Computed values

According to HSE06 hybrid DFT, Os on In's site in bixbyite In2O3 (space group Ia-3) (charge +2, spin 3/2, on the In site with 6 O at a mean 2.18 Å, about S6 symmetry, nucleus: In with 6 O at 2.10 to 2.33 Å, 3.37 Å from the atom with the most spin, mean of 6 alike) has a NQCC of ¹¹⁵In of 178 MHz, an asymmetry parameter η of 0.88, a spin density integrated over the atom's Voronoi cell of 0.012 electrons, a s-orbital spin population in the atom's PAW sphere of 0.006 electrons, an integrated p spin density inside the atomic PAW sphere of 0.006 electrons and an integrated d spin density inside the atomic PAW sphere of 0.002 electrons.